{"formula": "O vacancy near the a-Al2O3/monolayer-MoS2 interface", "case": "3.7 Å into the amorphous Al2O3 from interface 1, at a site bonded to 3 Al", "xc": "r²SCAN+rVV10", "remark": "one site in one model; shallow levels aren't counted; includes a wider rearrangement of the stack; the defect moves or rebonds away from this site; a lower structure may be missing", "stable charge across the gap of monolayer MoS2 [e]": 2}